DFT results

r2SCAN gives a sheet of MoS2 (+1.2% biaxial strain in its plane) (remark: without LO-TO splitting) a highest Γ-point phonon frequency of 463 cm⁻¹.